Crystal; Symmetry; Method; Rigidity modulus [GPa]; Young's modulus (Y) [GPa]
Ba2ScO4; I4/mmm; DFT-r2SCAN; 45; 117
Cu₂Fe₃S₁₀; P1; DFT-r2SCAN; 87; 209
BaTi₂O₅; Pnma; DFT-r2SCAN; 55; 142
Sc2RhAl; P4/mmm; DFT-r2SCAN; 40; 106